{"formula": "Zr3TaN4", "sg": "Pm-3m", "xc": "r²SCAN", "volumetric mass density [g/cm3]": 9.09, "atomization energy per atom [eV per atom]": 7.21, "N(EF) [per eV per atom]": 0.358}
{"formula": "MgNbCoB6", "sg": "Pmma", "xc": "GGA-PBEsol", "volumetric mass density [g/cm3]": 5.11, "E_hull (compound itself excluded from the hull) [meV/atom]": 45, "N(EF) [per eV per atom]": 0.30}
{"formula": "V2W2O11", "sg": "P212121", "xc": "r2SCAN+U", "volumetric mass density [g/cm3]": 5.05, "E_hull (compound itself excluded from the hull) [meV/atom]": 28}
{"formula": "Ca2YCu3O6", "sg": "C2/m", "xc": "r²SCAN", "volumetric mass density [g/cm3]": 5.38, "E_hull (compound itself excluded from the hull) [meV/atom]": 69, "atomization energy per atom [eV per atom]": 5.23, "N(EF) [per eV per atom]": 0.14}
{"formula": "Ba8Bi7NiO24", "sg": "R-3", "xc": "r²SCAN", "volumetric mass density [g/cm3]": 7.87, "E_hull (compound itself excluded from the hull) [meV/atom]": 20, "atomization energy per atom [eV per atom]": 4.60, "N(EF) [per eV per atom]": 0.08}
{"formula": "Ga3GeSbAs2", "sg": "Imm2", "xc": "r²SCAN", "volumetric mass density [g/cm3]": 5.37, "E_hull (compound itself excluded from the hull) [meV/atom]": 47, "atomization energy per atom [eV per atom]": 3.23}
{"formula": "CaAuTiNbO6", "sg": "R3", "xc": "r²SCAN", "volumetric mass density [g/cm3]": 6.57, "E_hull (compound itself excluded from the hull) [meV/atom]": 224, "atomization energy per atom [eV per atom]": 5.94}
{"formula": "CdAs2Cl2", "sg": "R-3m", "xc": "rev-vdW-DF2", "volumetric mass density [g/cm3]": 4.33, "E_hull (compound itself excluded from the hull) [meV/atom]": 34}
{"formula": "potassium trifluorostannate(II) (KSnF3)", "sg": "Pnma", "xc": "r²SCAN", "volumetric mass density [g/cm3]": 3.74, "E_hull (compound itself excluded from the hull) [meV/atom]": 48, "atomization energy per atom [eV per atom]": 4.01}
{"formula": "CdGeSe3", "sg": "C2221", "xc": "r2SCAN+rVV10", "volumetric mass density [g/cm3]": 5.07, "E_hull (compound itself excluded from the hull) [meV/atom]": 14, "atomization energy per atom [eV per atom]": 3.16}
{"formula": "ZnMo2O4", "sg": "Pnma", "xc": "r2SCAN+U", "volumetric mass density [g/cm3]": 6.34, "E_hull (compound itself excluded from the hull) [meV/atom]": 44}
{"formula": "inverse perovskite Ca3TlN", "xc": "r²SCAN", "volumetric mass density [g/cm3]": 4.73, "E_hull (compound itself excluded from the hull) [meV/atom]": 27, "atomization energy per atom [eV per atom]": 3.39, "N(EF) [per eV per atom]": 0.55}
{"formula": "RaZrO3", "sg": "Pm-3m", "xc": "r²SCAN", "volumetric mass density [g/cm3]": 7.93, "E_hull (compound itself excluded from the hull) [meV/atom]": -53, "atomization energy per atom [eV per atom]": 6.65}
{"formula": "Sr2CuBi", "sg": "Fm-3m", "xc": "r2SCAN+rVV10", "volumetric mass density [g/cm3]": 6.06, "E_hull (compound itself excluded from the hull) [meV/atom]": 204, "atomization energy per atom [eV per atom]": 3.18}
{"formula": "NbWO4F2", "sg": "P4/mmm", "xc": "optB86b-vdW", "volumetric mass density [g/cm3]": 5.27, "E_hull (compound itself excluded from the hull) [meV/atom]": 137, "N(EF) [per eV per atom]": 0.19}
{"formula": "NaSbSe2", "sg": "R-3m", "xc": "r2SCAN+rVV10", "volumetric mass density [g/cm3]": 4.95, "E_hull (compound itself excluded from the hull) [meV/atom]": 24, "atomization energy per atom [eV per atom]": 3.06, "experiment": "NaSbSe2 (β, NaCl type, high-temperature modification, Fm-3m): density 4.73 g/cm³ (X-ray density)"}